Simulation summary

RhCu (Pm-3m) was studied in MS-B86bl, where its E_f equals 0.2 eV atom⁻¹.